Computed values

Zr12In3Ga (space group P4/mmm, no. 123), neutral antisite In on the Zr sublattice (site 2 of 5), supercell size: 32 atoms, reference: pure elements
functional: r2SCAN
formation energy: -0.42 eV

AgCd2GaSe4 (space group Pm, no. 6), Ge atom occupying a Ga lattice site, sublattice concentration 1/4
functional: HSE06
calculated widest gap near the Fermi level: 1.174 eV
calculated gap between filled and empty levels: 0.000 eV
measured: undoped AgCd2GaSe4 (phase not stated): band gap = 1.7 eV (293 K, approximate value)

ZrFe6Ge6 (space group P6/mmm, no. 191), (10-11) surface plane, 3.8 Å thick
functional: PBEsol+DMFT
remark: not the ground state
largest lasting moment of a d shell in the paramagnet: 1.810 μB
largest instantaneous moment of a d shell: 2.352 μB
mass enhancement of the quasiparticles: 2.938

LiZr3 (space group I4/mmm), Hf substituting for Li, 1 in 8
functional: HSE06
density of states within about 0.4 eV of the Fermi level: 0.883 states/eV per atom

Cd5HgS5Se (space group Pm)
functional: r2SCAN
electron effective mass: 0.11 m_e

CrFePd2Pt4 (space group P4/mmm, no. 123)
functional: MACE-MPA-0 (machine-learned potential)
formation energy: -0.20 eV/atom

U2RuC2 (space group I4/mmm, no. 139)
functional: LDA
formation energy: -0.15 eV/atom

orthorhombic LuFeO3, (100) surface plane, 8.3 Å thick
functional: HSE12s
largest spin moment on one atom: 4.271 μB

Bi2Ti2O7 (space group C2/m), (110) surface, 16.7 Å film
functional: LDA
ionization potential: 6.49 eV

Cu2SiTe3 (space group Fdd2, no. 43)
functional: PET-OMat-S+D3(BJ) (machine-learned potential)
remark: without LO-TO splitting
highest zone-center phonon: 364 cm-1

W2AlInO8 (space group P-3m1, no. 164)
functional: HSE06
formation energy: -1.76 eV/atom

zinc thioindate (space group P63mc, no. 186), neutral vacant S site (next to 3 In and 1 Zn), supercell size: 42 atoms, reference: pure elements
functional: PET-OMat-S+D3(BJ) (machine-learned potential)
formation energy: 1.98 eV

Sr2Zn3SnGe4 (space group P-4m2, no. 115), neutral antisite Zn on the Ge sublattice (site 1 of 3), periodic cell with 30 atoms
functional: r²SCAN+rVV10+SOC
density of states within about 0.4 eV of the Fermi level: 0.252 states/eV per atom

B3 magnesium selenide, Nb atom occupying a Mg lattice site, sublattice concentration 1/27
functional: r²SCAN+rVV10
net spin moment of the cell: 3 μB
largest spin moment on one atom: 1.927 μB

Ba2Rh (space group P42/mnm, no. 136), (101) surface plane, 7.7 Å thick
functional: PBEsol
density of states within about 0.2 eV of the Fermi level: 0.951 states/eV per atom

vanadium digermanide (space group I4/mmm, no. 139)
functional: HSE06
density of states within about 0.2 eV of the Fermi level: 0.318 states/eV per atom
mean Fermi velocity: 6.595 10⁵ m/s